Within DFT (PBEsol), VWPt6 (P-6m2, hexagonal) is found to have a single-crystal elastic constant C33 of 473.2 GPa, a single-crystal elastic constant C44 of 87.13 GPa, a νH of 0.330, a longitudinal wave speed cL in a polycrystal of 4.763 km s⁻¹, a transverse acoustic velocity vT in polycrystalline form of 2.401 km s⁻¹ and a Debye characteristic temperature from elastic data of 326.8 K.

Within DFT (PBEsol), CoNiW2Sb4 (P-3m1) is found to have a single-crystal elastic constant C33 of 250.6 GPa, a single-crystal elastic constant C44 of 127.3 GPa, a νH of 0.290, a longitudinal wave speed cL in a polycrystal of 4.773 km s⁻¹, a transverse acoustic velocity vT in polycrystalline form of 2.595 km s⁻¹ and a Debye characteristic temperature from elastic data of 328.0 K.

BaInAl (I4/mmm) was studied in DFT (PBEsol), where its single-crystal elastic constant C33 equals 52.15 GPa, its single-crystal elastic constant C44 equals 16.53 GPa, its νH equals 0.218, its longitudinal wave speed cL in a polycrystal equals 3.287 km s⁻¹, its transverse acoustic velocity vT in polycrystalline form equals 1.973 km s⁻¹ and its Debye characteristic temperature from elastic data equals 208.4 K.

Within DFT (PBEsol), TiZrCrMo3 (R3m) is found to have a single-crystal elastic constant C33 of 276.3 GPa, a single-crystal elastic constant C44 of 54.68 GPa, a νH of 0.362, a longitudinal wave speed cL in a polycrystal of 5.919 km s⁻¹, a transverse acoustic velocity vT in polycrystalline form of 2.749 km s⁻¹ and a Debye characteristic temperature from elastic data of 363.4 K.

Within DFT (PBEsol), Y2ScZn3 (P4/mmm) is found to have a single-crystal elastic constant C33 of 106.4 GPa, a single-crystal elastic constant C44 of 50.11 GPa, an orientationally averaged unscreened plasma frequency of 3.607 eV, an ab-plane unscreened plasma frequency of 3.857 eV, a Drude plasma energy ħω_p along the c axis of 3.047 eV and a bulk resistivity × MFP, directional mean of 12.21 10⁻¹⁶ Ω m².

Cu2TiP2 (P-3m1, trigonal) was studied in DFT (PBEsol), where its single-crystal elastic constant C33 equals 223.8 GPa, its single-crystal elastic constant C44 equals 70.28 GPa, its νH equals 0.299, its longitudinal wave speed cL in a polycrystal equals 6.459 km s⁻¹, its transverse acoustic velocity vT in polycrystalline form equals 3.457 km s⁻¹ and its Debye characteristic temperature from elastic data equals 477.6 K.

Within hybrid DFT (HSE06), ScRh3 (P63/mmc, hexagonal) is found to have a single-crystal elastic constant C33 of 400.6 GPa, a single-crystal elastic constant C44 of 74.78 GPa, a νH of 0.298, a longitudinal wave speed cL in a polycrystal of 5.787 km s⁻¹, a transverse acoustic velocity vT in polycrystalline form of 3.106 km s⁻¹ and a Debye characteristic temperature from elastic data of 421.4 K.

Within DFT (PBEsol), BaCdOS (P63mc, hexagonal) is found to have a single-crystal elastic constant C33 of 64.14 GPa, a single-crystal elastic constant C44 of 24.23 GPa, a νH of 0.328, a longitudinal wave speed cL in a polycrystal of 4.012 km s⁻¹, a transverse acoustic velocity vT in polycrystalline form of 2.028 km s⁻¹ and a Debye characteristic temperature from elastic data of 237.5 K.

Within optB88-vdW, PoAl2S4 (I4/m) is found to have a single-crystal elastic constant C33 of 102.8 GPa, a single-crystal elastic constant C44 of 21.66 GPa, a νH of 0.188, a longitudinal wave speed cL in a polycrystal of 3.981 km s⁻¹, a transverse acoustic velocity vT in polycrystalline form of 2.469 km s⁻¹ and a Debye characteristic temperature from elastic data of 281.8 K.

Within DFT (PBEsol), BaSr2CaZn (P4/mmm, tetragonal) is found to have a single-crystal elastic constant C33 of 30.91 GPa, a single-crystal elastic constant C44 of 7.49 GPa, an ab-plane unscreened plasma frequency of 2.207 eV, a Drude plasma energy ħω_p along the c axis of 2.376 eV, an in-plane ρ0 × λ (⊥ c) of 27.74 10⁻¹⁶ Ω m² and a ρ0λ along c of 27.09 10⁻¹⁶ Ω m².

IrNi2ZnB (P4/mmm, tetragonal) was studied in hybrid DFT (HSE06), where its single-crystal elastic constant C33 equals 528.4 GPa, its single-crystal elastic constant C44 equals 77.07 GPa, its νH equals 0.313, its longitudinal wave speed cL in a polycrystal equals 5.433 km s⁻¹, its transverse acoustic velocity vT in polycrystalline form equals 2.837 km s⁻¹ and its Debye characteristic temperature from elastic data equals 416.8 K.

Within DFT (PBEsol), TaNbMo3 (I4mm, tetragonal) is found to have a single-crystal elastic constant C33 of 428.2 GPa, a single-crystal elastic constant C44 of 78.81 GPa, an orientationally averaged unscreened plasma frequency of 7.116 eV, an ab-plane unscreened plasma frequency of 7.385 eV, a Drude plasma energy ħω_p along the c axis of 6.544 eV and a bulk resistivity × MFP, directional mean of 7.791 10⁻¹⁶ Ω m².

Within DFT (PBEsol), Mg2GeO4 (P-3m1) is found to have a single-crystal elastic constant C33 of 325.9 GPa, a single-crystal elastic constant C44 of 63.72 GPa, a highest phonon frequency at q = 0 for the cell used in the calculation of 775.1 cm-1, a νH of 0.266, a longitudinal wave speed cL in a polycrystal of 7.081 km s⁻¹ and a transverse acoustic velocity vT in polycrystalline form of 3.997 km s⁻¹. Experimentally, Mg2GeO4 (olivine structure, Pnma) has a longitudinal speed of sound of 7.31 km/s (polycrystal, bulk density 4.038 g/cm3) and a transverse speed of sound of 4.22 km/s (polycrystal, bulk density 3.97 g/cm3).

Within DFT (PBEsol), BaZrN2 (I-42d, tetragonal) is found to have a single-crystal elastic constant C33 of 74.98 GPa, a single-crystal elastic constant C44 of 37.16 GPa, a νH of 0.353, a longitudinal wave speed cL in a polycrystal of 4.661 km s⁻¹, a transverse acoustic velocity vT in polycrystalline form of 2.220 km s⁻¹ and a Debye characteristic temperature from elastic data of 279.3 K.

TaNi5Al4 (P4/mmm, tetragonal) was studied in DFT (PBEsol), where its single-crystal elastic constant C33 equals 233.5 GPa, its single-crystal elastic constant C44 equals 129.9 GPa and its νH equals 0.341.

Within DFT (PBEsol), Au2AgIn2Sn (P-4m2) is found to have a single-crystal elastic constant C33 of 97.57 GPa, a single-crystal elastic constant C44 of 12.31 GPa, a νH of 0.416, a longitudinal wave speed cL in a polycrystal of 3.113 km s⁻¹, a transverse acoustic velocity vT in polycrystalline form of 1.179 km s⁻¹ and a Debye characteristic temperature from elastic data of 140.7 K.